Calculated properties

Within r2SCAN+SOC, MnInAlSe4 in I-4 is found to have an orbital moment of Mn with magnetisation in the [0.07 0.27 1] direction of 0.012 μ_B and an orbital moment of Mn with magnetisation in the [1 0.22 −0.04] direction of 0.011 μ_B.
manganese chromium telluride (Mn$_{2}$CrTe$_{6}$) in P$\bar{3}$1m was studied in r2SCAN+SOC, where its Mn orbital magnetic moment (spin quantization axis along c) equals 0.065 μ_B, its Cr orbital magnetic moment (spin quantization axis along c) equals 0.022 μ_B, its Te orbital magnetic moment (spin quantization axis along c) equals 0.038 μ_B, its Mn orbital moment for magnetization along [1 $\bar{1}$ 0] equals 0.058 μ_B, its Cr orbital moment for magnetization along [1 $\bar{1}$ 0] equals 0.004 μ_B and its Te orbital moment for magnetization along [1 $\bar{1}$ 0] equals 0.032 μ_B.
Free carriers (electrons) in STO (SrTiO$_{3}$) in P2$_{1}$/m was studied in HSE06+SOC (remark: The electrons are so heavy that they may hop rather than move in bands, which the calculation assumes), where its maximum PF/τ at 300 K equals 8.6 ×10¹⁰ W/(m K² s), its maximum PF/τ at 600 K equals 13 ×10¹⁰ W/(m K² s) and its maximum PF/τ at 900 K equals 15 ×10¹⁰ W/(m K² s).
a EuSi$_{2}$ contact on AlSb(110) was studied in r²SCAN, where its interfacial energy γ equals 0.37 J m-2.
Within HSE06, potassium rhodium oxide (K$_{2}$RhO$_{3}$) in P6$_{3}$/mcm is found to have a largest unsigned sphere-projected magnetic moment among rhodium sites of 0.52 μ_B and a largest unsigned sphere-projected magnetic moment among oxygen sites of 0.11 μ_B.
Hf3NbFe8 in R3m was studied in r2SCAN+SOC, where its Nb orbital magnetic moment (spin quantization axis along c) equals -0.039 μ_B.
Within r2SCAN+rVV10, Ba$_{8}$SbP$_{4}$ in C2/m is found to have a cell volume per atom of 47.4 Å³/atom.
Substitutional Fe on the Sb site (Fe$_\text{Sb}$) in LaPdSbO$_{6}$ in P312 (equilibrated with the crystal's decomposition phases) was studied in r2SCAN with HSE06 band edges, where its formation energy ΔE$_{f}$ with the Fermi level at the center of the bandgap equals 0.78 eV.
intermetallic Cr$_{2}$NiRh$_{6}$ in C2/m was studied in r²SCAN, where its Curie temperature equals 378 K, its T$_{MFA}$ equals 427 K, its Curie–Weiss temperature equals 427 K and its magnon bandwidth W equals 143 meV.
Within r2SCAN+SOC, scandium rhodium aluminum boride (Sc$_{2}$Rh$_{5}$AlB$_{2}$) in P4/mbm (remark: The undoped crystal's own electrons and holes change the coefficient by 10 μV/K or more up to 10²¹ per cm³ at 300 K, up to 10²¹ at 600 K and up to 10²¹ at 900 K, and the second set's often at heavier doping and lower temperature too. Those values hang on the overlap, and on giving electrons and holes the same relaxation time. r2SCAN can close a real gap) is found to have an undoped Seebeck coefficient α at 300 K (scattering rate ∝ DOS) of 0 μV K⁻¹, an undoped Seebeck coefficient α at 600 K (scattering rate ∝ DOS) of -14 μV K⁻¹ and an undoped Seebeck coefficient α at 900 K (scattering rate ∝ DOS) of -18 μV K⁻¹.
Within r2SCAN+rVV10, I41md NbAs(001) on Pnma CaMnO3(010) (remark: this method failed a lab check: work of separation) is found to have a work of separation (WoS) of 3.52 J m-2.
intermetallic Mn$_{5}$Ir in Amm2 was studied in r²SCAN, where its principal component of the electric field gradient at the iridium site equals 11.3 ×10²¹ V/m², its quadrupole asymmetry parameter for iridium equals 0.02, its magnitude of the Ir quadrupole coupling constant equals 224 MHz and its highest NQR transition frequency for Ir equals 112 MHz.
Within r2SCAN+SOC, TiCo6As4 in P-6m2 is found to have a μ$_{orb}$ of Ti (spins ∥ a) of -0.004 μ_B.
Within r²SCAN, a ZrSi contact on AlGaAs$_{2}$(001) is found to have an interfacial energy γ of 0.73 J m-2.
Within r²SCAN, cesium osmium oxide (CsOsO$_{4}$) in I4$_{1}$/a is found to have a magnitude of the Os quadrupole coupling constant of 266 MHz and a highest NQR transition frequency for Os of 133 MHz.
Within r2SCAN+rVV10 and r2SCAN, Ga$_{2}$TeSe$_{2}$ in Cc is found to have an electron effective mass including polaronic renormalisation of 0.32 m0 and an effective mass of the hole polaron of 0.87 m0.
intermetallic Hf$_{2}$PdGa$_{2}$ in P4/mbm was studied in r²SCAN, where its energy above the ground-state hull equals 3 meV per atom.
CuAlSeS in I2$_{1}$2$_{1}$2$_{1}$ was studied in r²SCAN (remark: signs depend on the cell's orientation), where its r41 (ionic) equals 0.63 pm/V, its r52 (ionic) equals 0.62 pm/V and its r63 (ionic) equals 0.56 pm/V.
Within r2SCAN with HSE06 band edges, substitutional Al on the Mg site (Al$_\text{Mg}$) in yttrium silver magnesium fluoride (YAgMgF$_{6}$) in P4$_{2}$nm (in the growth regime where the defect forms most readily) (remark: further charges may be stable) is found to have a defect formation energy ΔH$_{D}$,q (q = +1, E$_{F}$ = E$_{V}$) of -0.77 eV.
Within r²SCAN, intermetallic Fe$_{6}$RhPt in P4/mmm is found to have a principal component of the electric field gradient at the platinum site of 11.9 ×10²¹ V/m² and a quadrupole asymmetry parameter for platinum of 0.00.
Interstitial cadmium (Cd(i)) in CdSO4·H2O in P21/c, monoclinic (at the defect's most favorable μ limit) was studied in r2SCAN with HSE06 band edges, where its defect formation energy ΔH$_{D}$,q (q = +1, E$_{F}$ = E$_{V}$) equals 0.46 eV.
Pd vacancy in Ta2PdS6 in C2/m was studied in HSE06 (remark: further charges may be stable), where its E(+2/0) - E$_{VBM}$ equals 0.21 eV and its E$_{CBM}$ - E(+2/0) equals 0.10 eV.
Electrons in Al5C3N in P63/mmc was studied in r2SCAN+SOC, where its maximum PF/τ at 300 K equals 9.2 ×10¹⁰ W/(m K² s), its maximum PF/τ at 600 K equals 27 ×10¹⁰ W/(m K² s) and its maximum PF/τ at 900 K equals 46 ×10¹⁰ W/(m K² s).
A Zn monovacancy (V$_\text{Zn}$) in zinc beryllium telluride (Zn$_{3}$BeTe$_{4}$) in P$\bar{4}$3m was studied in HSE06 (remark: further charges may be stable), where its E(0/-1) - E$_{VBM}$ equals 0.21 eV and its E$_{CBM}$ - E(0/-1) equals 2.57 eV.
Within r2SCAN+U, iron orthosilicate (Fe$_{2}$SiO$_{4}$) in R$\bar{3}$ (temp. 300 K) is found to have a phonon frequency at 50% of cumulative κ$_{lat}$ (grain size 100 nm) of 118 1/cm and a phonon frequency at 90% of cumulative κ$_{lat}$ (grain size 100 nm) of 291 1/cm.
Within r²SCAN, V5Si3 on Cd2SeTe(001) is found to have an interfacial energy γ of 1.44 J m-2.
Within r2SCAN+SOC, Pd2As in Cmc21 (remark: The undoped crystal's own electrons and holes change the coefficient by 10 μV/K or more up to 10²¹ per cm³ at 300 K, up to 10²¹ at 600 K and up to 10²¹ at 900 K, and the second set's often at heavier doping and lower temperature too. Those values, of which some even have their sign reversed, hang on the overlap, and on giving electrons and holes the same relaxation time. r2SCAN can close a real gap. HSE06 gives these bands no gap) is found to have an undoped Seebeck coefficient α at 300 K (scattering rate ∝ DOS) of -3 μV K⁻¹.
the tetragonal MgF$_{2}$(110)/cubic InSb(110) heterojunction was studied in r2SCAN+rVV10 with HSE06 band edges (remark: this method missed its lab check), where its ΔE$_{c}$ (MgF$_{2}$ relative to InSb) equals 3.22 eV.
Within r²SCAN, chromium gallium carbide (Cr$_{3}$GaC) in Pm$\bar{3}$m is found to have a Curie–Weiss temperature of -246 K.
Free carriers (electrons) in alpha-germanium telluride was studied in HSE06+SOC, where its thermopower at 900 K for a doping level of 1e+18 cm⁻³ equals -135 μV K⁻¹, its thermopower at 900 K for a doping level of 1e+19 cm⁻³ equals -418 μV K⁻¹, its thermopower at 900 K for a doping level of 1e+20 cm⁻³ equals -285 μV K⁻¹ and its thermopower at 900 K for a doping level of 1e+21 cm⁻³ equals -168 μV K⁻¹.
Substitutional vanadium on the Cd site in Na$_{3}$Cd$_{2}$AsO$_{6}$ in C2/m was studied in r2SCAN with HSE06 band edges, where its E(+3/+2) - E$_{VBM}$ equals 0.64 eV.
Within HSE06+SOC, holes in Ba2ZnZrS5 in Cmc21 is found to have a maximum PF/τ at 600 K of 16 ×10¹⁰ W/(m K² s) and a maximum PF/τ at 900 K of 24 ×10¹⁰ W/(m K² s).